Calculated properties

r2SCAN ΔSCF on r2SCAN+rVV10 geometries run on p(2×2) asymmetric-dimer reconstruction of clean Ge(100), surface Ge atom (bonded to 3 Ge, and to C of the adsorbate; 0.5 Å below the adsorbate-free surface's top heavy atom) beside intact adsorbed RuCp2, at a coverage of 0.78/nm² (remark: its lab check passed, but had no case like this; partly dissociated, with a bond stretched by over 18%; a 3p hole stands in for the 3d one) finished: core-level Ge 3d5/2 binding energy (from the vacuum level of the adsorbate-free surface, calibrated to one measured line) = 33.74 eV, core-level Ge 3d5/2 binding-energy shift (relative to the substrate's own line) = -0.06 eV, initial-state part of the Ge 3d5/2 shift (relative to the substrate's own line) = -0.18 eV, final-state (screening) part of the Ge 3d5/2 shift (relative to the substrate's own line) = 0.12 eV